With r2SCAN meta-GGA, we obtain for YCuAs2 in P4/nmm an integrated solar absorptance A_sol of an optically flat surface of 46 %, a −ε′/ε″ (300 nm) of 0.21, a spectral reflectance at 300 nm of 50 %, a T_vis (daylight, 10 nm thick film) of 37 %, a reflectance contrast between polarisations at 300 nm of 17 points and a ratio of the second-largest to the largest principal plasma energy of 1.
Calculations on Ni₃ZnGa₂ in No. 191 with r2SCAN meta-GGA yield a r2SCAN resistivity of a square wire of width 8 nm at room temperature of 9.1 uOhm cm.
With Boltzmann equation in PET-OMat, on a structure that the potential relaxed and DFT didn't, we obtain for Dy₄Ge₃S₁₂ in No. 161 (temperature: 300) a direction-averaged lattice thermal conductivity at room temperature from the phonon BTE with a machine-learning interatomic potential of 0.41 W/(m·K), a lattice thermal conductivity along the most conductive direction at room temperature from the Boltzmann transport equation with a machine-learned potential of 0.56 W/(m·K), a lattice thermal conductivity along the least conductive direction at room temperature (BTE, machine-learned potential) of 0.33 W/(m·K), a ratio of maximum to minimum directional lattice thermal conductivity at room temperature from the Boltzmann transport equation with a machine learning interatomic potential of 1.70, a κ_L,avg (300 K, isotopically pure, BTE, MLIP) of 0.41 W/(m·K) and a mean relative phonon linewidth at room temperature (BTE, machine-learning potential) of 4.8 %.
With r2SCAN meta-GGA, we obtain for MgMoO₄ in No. 113 a density ρ of 4.67 g/cm^3 and a cohesive energy per atom of 5.54 eV/atom.
With r2SCAN meta-GGA, we obtain for MgAlGe in No. 62 a formation energy of -0.08 eV/atom.
Calculations on AgPbO2 in R-3m with r2SCAN meta-GGA yield an rms Fermi velocity of 4.45 10⁵ m/s.
With r2SCAN meta-GGA, we obtain for Li₂CuTaSe₄ in No. 111 a density ρ of 4.30 g/cm^3, a formation energy ΔE_cp relative to the most competing phases of 0 meV per atom and a cohesive energy per atom of 4.13 eV/atom.
Calculations on CsPdPtSe₃ in No. 12 with r2SCAN+rVV10 yield a density ρ of 6.70 g/cm^3, a formation energy ΔE_cp relative to the most competing phases of 31 meV per atom and a cohesive energy per atom of 3.96 eV/atom.